First-principles data

At the PBEsol level, MgCdSe2 [P1] shows a formation energy per atom of -0.84 eV atom⁻¹. At the LDA level, orthorhombic ZnSn3O4 [Pmm2, no. 25] (remark: doubtful: it includes the strain energy of another functional's geometry) shows a formation energy per atom of -1.48 eV atom⁻¹. At the r2SCAN+D3(BJ)+SOC level, Ta3Ti5 [P4/mmm] shows a formation energy per atom of 0.11 eV atom⁻¹. According to PBEsol, monoclinic K2MgZn2Se4 [C2/m, no. 12] has a formation energy per atom of -1.00 eV atom⁻¹.